r2SCAN and r2SCAN+rVV10 gives orthorhombic Ag2 Ge1 S1 Se2 (#36) a refractive index for polarisation parallel to the a-axis of 2.876, a n (E ∥ b) of 2.878 and a refractive index for light polarized along the c axis of 3.032. DFT (r2SCAN) gives La2Mo3O12 (P-421m) an ordinary refractive index of 1.765 and a refractive index for light polarized along the c axis of 1.813. r2SCAN and r2SCAN+rVV10 predicts that monoclinic Cu(C4H4N2)(SCN) (#4) has a refractive index n for polarisation along θ = 73° from z, φ = 0° from x of 1.712, a refractive index n for polarisation along θ = 17° from z, φ = 180° from x of 1.924 and a n (E ∥ b) of 2.182. r2SCAN and r2SCAN+rVV10 predicts that rhombohedral As1 La1 S1 Sr1 (#160) has an ordinary refractive index of 2.839 and a refractive index for light polarized along the c axis of 2.602.